Computed values

PET-OMat-S (machine-learned potential) predicts that Al₂Co₃Ni (P4/mmm) has a shear modulus (Hill average) of 83.75 GPa, a Young's modulus (Hill average) of 216.5 GPa, an elastic constant C11 of 221.0 GPa, an elastic constant C12 of 153.1 GPa, an elastic constant C13 of 147.2 GPa and an elastic constant C33 of 230.2 GPa. r²SCAN predicts that Ta substituting for Zr in Mo₂ZrSiC₄ (P3m1) (substituted fraction x = 1/4) has a density of states within about 0.4 eV of the Fermi level of 0.317 states/eV per atom. mBEEF predicts that Sb substituting for S (site 1 of 3) in Cu₂AgPS₄ (Pmn2₁) (substituted fraction x = 1/16) has a theoretical widest gap near the Fermi level of 0.922 eV and a theoretical gap between filled and empty levels of 0.000 eV. optPBE-vdW gives the (100) surface of PtPd5 (C2/m) (4.5 Å film) a theoretical band gap of 0.00 eV. r²SCAN predicts that a neutral C vacancy defect in Nb₃CN₂ (P-6m2) (48-atom supercell, referenced to the pure elements) has a formation energy of 1.91 eV. PBEsol gives Ir substituting for Co in CoRuTaMg (F-43m) (substituted fraction x = 1/8) a substitution energy of -1.02 eV. LDA predicts that Ge substituting for Si in a sheet of ScSiSe₃ (substituted fraction x = 1/8) has a theoretical widest gap near the Fermi level of 1.178 eV and a theoretical gap between filled and empty levels of 1.178 eV. MS-B86bl gives Ge substituting for N (6-fold site) in wurtsalt ZrZnN₂ (substituted fraction x = 1/18) a net spin moment of the cell of 0.999 μB and a largest spin moment on one atom of 0.281 μB. PBEsol predicts that a neutral Ir-on-Pt antisite in W2Ir9Pt (P4/mmm) (48-atom cell, from the pure elements) has a formation energy of 0.25 eV. r2SCANh predicts that neutral interstitial O in BiCuTlCl₆ (C2) (supercell of 27 atoms) has a theoretical widest gap near the Fermi level of 1.996 eV, a theoretical gap between filled and empty levels of 1.829 eV, a net spin moment of the cell of 3 μB and a largest spin moment on one atom of 0.626 μB. Measurements on Pb5Ge3O11 (P3) find a band gap of 3.2 eV (single crystal, approximate). DD-r2SCANH gives Pb5Ge3O11 (P3) a theoretical widest gap near the Fermi level of 4.311 eV and a theoretical gap between filled and empty levels of 4.311 eV. PBEsol predicts that Pb substituting for Sn (6-fold site) in GdV6Sn6 (P6/mmm) (1 in 18) has a lattice constant a of 5.447 Å, a lattice constant c of 9.160 Å, a mean distance from the doped site to its 6 nearest neighbours of 2.794 Å and a change in volume per atom of 0.368 %. PBEsol predicts that a (100)-oriented surface of Pt₅Ir₄ (I4/mmm) (12.4 Å thick layer) has a surface energy of 2.53 J/m2. PET-OMat-S (machine-learned potential) predicts that neutral antisite Sb on the P sublattice in Al₂In₂PSb₃ (P-4m2) (32-atom supercell, referenced to the pure elements) has a formation energy of 0.22 eV. HSE06 predicts that MoY₃O₆ (R-3) has a bulk modulus of 162 GPa. HSEsol gives a (001)-oriented film of SnLa (~13 Å thick) a theoretical band gap of 0.00 eV.